Q: What does r²SCAN+rVV10 give for Cs6Ag3MnTa2Te12 (Fddd)?
A: The largest atomic moment is 3.18 μB, the magnetisation is 0.00 T and the lead of parallel spins over the best other order is -11 meV per magnetic atom.

Task: estimate the r2SCAN meta-GGA result for Ga$_5$O$_{12}$Pu$_3$ (Ia$\bar{3}$d) (remark: the magnetic order is undecided).
Answer: largest atomic moment 4.45 μB, magnetisation 0.24 T and lead of parallel spins over the best other order -132 meV per magnetic atom

Q: What does r2SCAN meta-GGA give for C$_9$Sc$_2$Ti$_8$ (C2/m) (remark: the magnetic order is undecided)?
A: The largest atomic moment is 0.07 μB, the magnetisation is 0.05 T and the size of the spin polarisation at Fermi level is 17 %.

Task: estimate the r2SCAN meta-GGA result for Cr4ZrN5 (R-3m).
Answer: largest atomic moment 2.40 μB, magnetisation 0.00 T, size of the spin polarisation at Fermi level 0.00 % and lead of parallel spins over the best other order -155 meV per magnetic atom